First-principles data

With rev-vdW-DF2, we obtain for BN [Fmm2] (-2.4% biaxial strain in the (010) plane) a longest distance from N to its first shell of neighbours of 1.415 Å and a strain normal to the (010) plane of -0.251 %.